Calculated properties

We ran r2SCAN on LuPt3B2 (space group P6/mmm, no. 191) and found that its magnetic moment per atom is 0.00 Bohr magnetons per atom.
When YNi3 (space group R-3m, no. 166) is calculated with PBE, the magnetic moment per atom is 0.08 Bohr magnetons per atom. Measurements on it find a saturation moment per atom of 0.03 μB (magnetic measurement).
When vanadium monoarsenide (space group P63/mmc, no. 194) is calculated with PBEsol, the magnetic moment per atom is 0.00 Bohr magnetons per atom.
We ran r2SCAN on LaPt2Al3 (space group P6/mmm, no. 191) and found that its magnetic moment per atom is 0.00 Bohr magnetons per atom.
When Cr2MoO6 (space group P312) is calculated with PBE, the magnetic moment per atom is 0.00 Bohr magnetons per atom.
When CsAuIBr2 (space group I4/mmm, no. 139) is calculated with r2SCAN+rVV10, the magnetic moment per atom is 0.00 Bohr magnetons per atom.
When Rb4NaYO4 (space group P21212) is calculated with r2SCAN, the magnetic moment per atom is 0.00 Bohr magnetons per atom.
We ran r2SCAN on ThCdTl2 (space group P4/mmm) and found that its magnetic moment per atom is 0.00 Bohr magnetons per atom.
We ran r2SCAN+rVV10 on TaCCl6F2 (space group P1, no. 1) and found that its magnetic moment per atom is 0.00 Bohr magnetons per atom.
When Ag3Au2In5Se10 (space group Cm) is calculated with r2SCAN+rVV10, the magnetic moment per atom is 0.00 Bohr magnetons per atom.
When Mn2IrAu2 (space group I4/mmm, no. 139) is calculated with r2SCAN, the magnetic moment per atom is 0.00 Bohr magnetons per atom.
When KAuTe (space group Cmcm, no. 63) is calculated with PBE, the magnetic moment per atom is 0.00 Bohr magnetons per atom.